crystal; case; functional; remark; log10 of the uptake rate on W(110) over that on SiO2 (150 °C)
bare W(110) vs. a-SiO2 (4.1 OH/nm²); "initial uptake of methoxo(methyl)bis(methylcyclopentadienyl)hafnium after the inhibitor (dimethylamino)trimethylsilane (100 Pa; a layer with a one-molecule gap in each cell wherever it stays), precursor at 10 Pa"; transition-state theory on rev-vdW-DF2//r2SCAN+rVV10 (no better than guessing on published processes); "this method missed its lab check on sticking probabilities; first steps on ideal surfaces, not a film's selectivity; one patch of a glass that a learned potential made; the reference surface relaxed to a lower form; the slab has a lower form; this approach missed its lab check on selectivity; uptake on SiO2 may be too high; uptake on W(110) is rough"; 9.3